DFT results

Task: estimate the r²SCAN result for rhombohedral FrNbF6 (R-3, No. 148).
Answer: C33 32.99 GPa, C44 1.75 GPa, VRH Poisson's ratio 0.327, longitudinal sound velocity v_l (polycrystalline) 2.171 km s⁻¹, polycrystalline shear wave velocity 1.100 km s⁻¹ and Debye temperature (elastic) 138.5 K

Q: What does PBEsol give for BaIr8P4 (I4/m)?
A: The C33 is 294.6 GPa, the C44 is 113.0 GPa, the VRH Poisson's ratio is 0.328, the longitudinal sound velocity v_l (polycrystalline) is 4.935 km s⁻¹, the polycrystalline shear wave velocity is 2.495 km s⁻¹ and the Debye temperature (elastic) is 329.0 K.